DFT results

Calculations on a neutral Ta-site vacancy (V_Ta) in ilmenite-type LiTaO3 in #148 (40 atoms per supercell) with PBE yield a mean outward shift of the defect site's first shell of neighbours of 0.308 Å and a largest shift of a host atom of 0.653 Å.

With PBE+D3(BJ), we obtain for a neutral Te-on-Se antisite defect (Te_Se) (site 2 of 2) in Sn2SSe2Te in #156 (24 atoms per supercell) a mean outward shift of the defect site's first shell of neighbours of 0.030 Å and a largest shift of a host atom of 0.057 Å.

With PBE+D3(BJ), we obtain for a neutral S-on-Se antisite in TaMoS2Se2 in P-6m2 (24-atom cell) a mean outward shift of the defect site's first shell of neighbours of -0.024 Å and a largest shift of a host atom of 0.024 Å.

Calculations on a neutral N-site vacancy (V_N) (site 4 of 4) in alpha-Ge3N4 (28 atoms per supercell) with r2SCAN yield a mean outward shift of the defect site's first shell of neighbours of -0.083 Å and a largest shift of a host atom of 0.083 Å.

With PBEsol, we obtain for a neutral Si-on-C antisite defect (Si_C) in Si2CGe in #115 (32 atoms per supercell) a mean outward shift of the defect site's first shell of neighbours of 0.342 Å and a largest shift of a host atom of 0.344 Å.

With PBE, we obtain for a neutral Sn-site vacancy (V_Sn) in rutile SnO2 in #136 (24 atoms per supercell) a mean outward shift of the defect site's first shell of neighbours of 0.099 Å and a largest shift of a host atom of 0.114 Å.

Calculations on a neutral Ga-site vacancy (V_Ga) in chalcopyrite CuGaSe2 in #122 (32 atoms per supercell) with PBEsol yield a mean outward shift of the defect site's first shell of neighbours of -0.163 Å and a largest shift of a host atom of 0.167 Å.

Calculations on a neutral Ag-on-Cu antisite defect (Ag_Cu) in CuAgBr2 in #115 (32 atoms per supercell) with r2SCAN yield a mean outward shift of the defect site's first shell of neighbours of 0.235 Å and a largest shift of a host atom of 0.237 Å.

Calculations on a neutral Ti-on-Ta antisite defect (Ti_Ta) in TiTaNbC3 in #107 (30 atoms per supercell) with PBEsol yield a mean outward shift of the defect site's first shell of neighbours of -0.014 Å and a largest shift of a host atom of 0.020 Å.

Calculations on a neutral Ga-on-In antisite defect (Ga_In) in KIn2Ga2 in #139 (25 atoms per supercell) with r2SCAN yield a mean outward shift of the defect site's first shell of neighbours of -0.118 Å and a largest shift of a host atom of 0.120 Å.

With PBEsol, we obtain for a neutral Al-site vacancy (V_Al) (site 1 of 2) in Al4In7GaN12 in #156 (24 atoms per supercell) a mean outward shift of the defect site's first shell of neighbours of 0.344 Å and a largest shift of a host atom of 0.371 Å.

With PBEsol, we obtain for a neutral Si-on-C antisite defect (Si_C) (next to 3 Si and 1 Ti) in TiSiC2 in #186 (32 atoms per supercell) a mean outward shift of the defect site's first shell of neighbours of 0.282 Å and a largest shift of a host atom of 0.724 Å.